Calculated properties

compound, space group, method, remark, energy of formation [eV per atom]
CsNa2AsSe4, I-42m, HSE06 hybrid DFT, -, -0.85
Mg3Mn3Se2Te4, P3m1, SevenNet-0 (machine-learned potential), -, -0.60
LN-type ZnSnO3, -, SevenNet-0 (machine-learned potential), -, -1.56
Zr4GaCdC2, P-6m2, SevenNet-l3i5 (machine-learned potential), -, -0.67
Ru8Ni, I4/mmm, DFT (PBEsol), -, 0.11
Pb4Sn2SeTe5, P3m1, r2SCAN meta-GGA, doubtful: it includes the strain energy of another functional's geometry, -0.43
Gd2MoO6, I-42m, mBEEF, doubtful: it includes the strain energy of another functional's geometry, -3.13
VSnO4, Pmc21, HSE06 hybrid DFT, doubtful: it includes the strain energy of another functional's geometry, -2.01
Cs3MoO3Br3, R3, WC, doubtful: it includes the strain energy of another functional's geometry, -1.84
MoRuSi, Pnma, DFT (PBEsol), -, -0.43
CrPt5, Cmmm, r2SCAN+rVV10, doubtful: it includes the strain energy of another functional's geometry, -0.23
Rb2KNaCu2Sb2, Pm, DFT (PBEsol), doubtful: it relaxed to a cell whose proportions differ from the given one's by over 8%, -0.24
Mg3Cd2ZnSe6, P3m1, DFT (PBEsol), -, -0.89
Pt3Pb3Se5Te, P3m1, r2SCAN+rVV10, doubtful: it includes the strain energy of another functional's geometry, -0.28
Ti2Nb2IrCu, P4/mmm, DFT (PBEsol), -, -0.24
MnCoPt6, P4mm, MACE-MPA-0 (machine-learned potential), -, -0.21
NiNbO3, R-3c, DFT-LDA, doubtful: it includes the strain energy of another functional's geometry, -2.10
FeCu12In3, P4/mmm, MACE-MPA-0 (machine-learned potential), -, 0.07
WAlO4, Pmmm, DFT (PBEsol), -, -2.37
La4CuAg2In, R-3m, DFT (PBEsol), -, -0.26
Sc3Ti2N4, R-3m, PET-OMAD-S (machine-learned potential), -, -1.83
EuCu2Ga2, P4/nmm, r2SCAN meta-GGA, -, -0.39
ordered AlAs0.8P0.2, I-4, DFT (PBEsol), -, -0.46
Cr3Cu, Cmmm, DFT (PBEsol), -, 0.16